Within HSE06 hybrid DFT, interstitial O in delafossite CuGaO2 (R-3m) is found to have a (+1/0) defect level above the top of the valence band of 0.76 eV, a (+1/0) defect level below the bottom of the conduction band of 1.69 eV, a (0/-1) defect level above the top of the valence band of 1.73 eV, a (0/-1) defect level below the bottom of the conduction band of 0.72 eV, a (-1/-2) defect level above the top of the valence band of 2.34 eV and a (-1/-2) defect level below the bottom of the conduction band of 0.11 eV.
Within r²SCAN with HSE06 band edges, a F atom occupying an O lattice site in triclinic Y$_{4}$Zr$_{3}$O$_{12}$ (#2) (site 2i at 0.31 0.07 0.94, in the growth that favours it most) is found to have a formation energy with the Fermi level at midgap of -1.09 eV.